{"compound": "SSb₂W(010) surface", "space_group": "C2/m", "system": "7.9 Å thick", "method": "r2SCAN+SOC", "remark": "doubtful: it includes the strain energy of another functional's geometry", "γ_surf [J/m^2]": 0.91}
{"compound": "FeMoV₂", "space_group": "Fm3̄m", "method": "r2SCAN", "atomic volume [Å^3/atom]": 12.8}
{"compound": "AlAs₂B₄P₂Sb", "space_group": "Imm2", "method": "PET-MAD-S 1.6 (machine-learned potential)", "remark": "doubtful: the cell and its end members may not have kept one structure", "ΔE_mix vs. Imm2 B₄AlP₃As₂ and Imm2 B₄AlSb₃As₂ [meV atom⁻¹]": 22.20}
{"compound": "C₃HfY₂", "space_group": "C2/m", "method": "r2SCAN", "computed VBM–CBM gap [eV]": 0.00}
{"compound": "Ca₆PdSb₂", "space_group": "P6̄2m", "system": "point defect P_Sb, 1 out of 6", "method": "PBEsol", "DOS within ~0.4 eV of EF [states/eV per atom]": 0.590}
{"compound": "GaMnNi₆", "space_group": "P6̄m2", "method": "PET-OMat-S (machine-learned potential)", "arithmetic mean of the Voigt and Reuss shear moduli [GPa]": 68.94, "VRH Young's modulus [GPa]": 181.4, "elastic constant C11 [GPa]": 268.0, "elastic constant C12 [GPa]": 129.9, "elastic constant C13 [GPa]": 93.63, "elastic constant C33 [GPa]": 306.6}
{"compound": "As₂Cs₃Li₃", "space_group": "R3̄m", "system": "point defect Te_As, 1 out of 8", "method": "WC", "computed maximum bandgap in the neighbourhood of the Fermi energy [eV]": 0.952, "computed HOMO-LUMO gap [eV]": 0.000}
{"compound": "Ni5Ge", "space_group": "C2/m", "method": "r2SCAN", "minimum interatomic distance [Å]": 2.446}
{"compound": "BNi₂Pd(001) surface", "space_group": "Cmcm", "system": "6.6 Å thick", "method": "optB88-vdW", "remark": "doubtful: it includes the strain energy of another functional's geometry", "γ_surf [J/m^2]": 2.26}
{"compound": "CaN₂O₄SrTa₂", "space_group": "Pm", "method": "PBEsol", "formation energy from the elements [eV atom⁻¹]": -2.50}
{"compound": "La2Pt3NiSi4", "space_group": "C222", "system": "As substituting for Si (site 2 of 3), 1 in 12", "method": "PBEsol", "ΔE_sub [eV]": 0.63}
{"compound": "AlCuNiZr(110) surface", "space_group": "F4̄3m", "system": "4.3 Å thick", "method": "PBEsol", "VBM depth below vacuum [eV]": 4.06}
{"compound": "Ag₆Au₃In₂", "system": "(001)-oriented film, ~10 Å thick, indexed on the ordered crystal's axes, outermost Ag replaced by Co", "method": "r2SCAN", "remark": "doubtful", "vacuum work function [eV]": 4.11}
{"compound": "Fe₂NiW(100) surface", "space_group": "I4̄m2", "system": "3.6 Å thick", "method": "SOGGA", "vacuum work function [eV]": 4.57}
{"compound": "Al₂CeGe₂(112̄0) surface", "space_group": "P3̄m1", "system": "8.5 Å thick", "method": "r2SCAN", "remark": "doubtful", "degree of spin polarisation around EF [%]": 36.56}
{"compound": "SrSiVBiO8", "space_group": "P3", "method": "HSE06", "directionally averaged hole effective mass (harmonic mean) [m0]": 2.485}
{"compound": "Ca₃N₆YZr₂(010) surface", "space_group": "C2/m", "system": "15.1 Å thick", "method": "r2SCAN+D3(BJ)", "vacuum work function [eV]": 3.86}
{"compound": "HgZnSSe", "space_group": "Pm", "system": "(010) surface, 14.1 Å film", "method": "r2SCAN", "EA [eV]": 4.49}
{"compound": "Ta5MoN6", "space_group": "P31m", "system": "As substituting for N (next to 5 Ta), 1 in 18", "method": "SOGGA", "DOS within ~0.4 eV of EF [states/eV per atom]": 0.325}
{"compound": "CoCu6Al", "space_group": "Pmmm", "system": "Ga substituting for Co, 1 in 4", "method": "r2SCAN", "a-axis length [Å]": 3.614, "cell length b [Å]": 3.614, "length of lattice vector c [Å]": 7.265, "⟨d⟩ from the doped site to its 12 NNs [Å]": 2.569, "volumetric strain based on volume per atom [%]": 0.847}
{"compound": "Hf2TaSe6", "system": "neutral Hf-on-Ta antisite in a sheet, 36-atom cell, from the pure elements", "method": "r2SCAN+SOC", "remark": "doubtful: it includes the strain energy of another functional's geometry", "ΔEf [eV]": -2.10}
{"compound": "Ag2Cr2SnS6", "space_group": "C2/m", "system": "(010) surface, 10.7 Å film", "method": "r2SCAN", "net spin moment [Bohr magnetons per atom]": 0.55}
{"compound": "C15 NbCo2", "space_group": "Fd-3m", "system": "Hf substituting for Co, 1 in 16", "method": "rev-vdW-DF2", "remark": "doubtful: it includes the strain energy of another functional's geometry", "ΔE_sub [eV]": 0.59}
{"compound": "Bi₂Pd₆Sn", "space_group": "Cm", "system": "point defect As_Sn, 1 out of 4", "method": "r2SCAN+D3(BJ)", "remark": "doubtful", "ΔE_sub [eV]": 1.18}